Ba₄SiP₄ (space group P4₂/nmc, #137) was studied in DFT-HSE06, where its computed smallest direct band-gap energy Eg,dir equals 1.14 eV and its computed band gap including spin-orbit coupling equals 0.96 eV.

Within DFT-HSE06, Li₄Mn₃Fe₃Sb₂O₁₆ (space group P1, #1) is found to have a computed smallest direct band-gap energy Eg,dir of 2.42 eV and a computed band gap including spin-orbit coupling of 2.42 eV.

Cs₃BAs₂ (space group C2/c, #15) was studied in r²SCAN+rVV10, where its computed smallest direct band-gap energy Eg,dir equals 1.99 eV.

Within DFT-HSE06, SrSiH₆ (space group R-3m, #166) is found to have a computed smallest direct band-gap energy Eg,dir of 3.94 eV and a computed band gap including spin-orbit coupling of 2.93 eV.

C₁₄H₁₃N₃O₄S₂ (space group P-1, #2) was studied in DFT-HSE06, where its computed smallest direct band-gap energy Eg,dir equals 2.94 eV and its computed band gap including spin-orbit coupling equals 2.82 eV.

Zn(HF)₂(AsF₆)₂ (space group P-1, #2) was studied in DFT-HSE06, where its computed smallest direct band-gap energy Eg,dir equals 7.58 eV and its computed band gap including spin-orbit coupling equals 7.49 eV.

yttrium cobaltite (space group Pnma, #62) was studied in GW (G₀W₀@r²SCAN), where its computed smallest direct band-gap energy Eg,dir equals 1.59 eV, its quasiparticle renormalization factor Z at the VBM equals 0.64, its quasiparticle renormalization factor Z at the CBM equals 0.66, its computed band gap including spin-orbit coupling equals 1.59 eV and its computed minimum vertical band gap in the presence of SOC equals 1.59 eV.

Tl₂UTe₂O₈ (space group P-1, #2) was studied in DFT-HSE06, where its computed smallest direct band-gap energy Eg,dir equals 3.30 eV, its computed band gap including spin-orbit coupling equals 3.13 eV and its computed minimum vertical band gap in the presence of SOC equals 3.15 eV.

InPO₃ (space group P-42₁c, #114) was studied in DFT-HSE06, where its computed smallest direct band-gap energy Eg,dir equals 2.98 eV and its computed band gap including spin-orbit coupling equals 2.86 eV.

TlSrTaS4 (space group P21/m) was studied in DFT-HSE06, where its computed smallest direct band-gap energy Eg,dir equals 3.35 eV, its computed band gap including spin-orbit coupling equals 3.33 eV and its computed minimum vertical band gap in the presence of SOC equals 3.33 eV.

NaPaGeO5 (space group C2/c) was studied in DFT-HSE06, where its computed smallest direct band-gap energy Eg,dir equals 5.34 eV, its computed band gap including spin-orbit coupling equals 5.04 eV and its computed minimum vertical band gap in the presence of SOC equals 5.04 eV.

CuMn₂Ti₃(PO₄)₆ (space group P1, #1) was studied in DFT-HSE06, where its computed smallest direct band-gap energy Eg,dir equals 3.46 eV.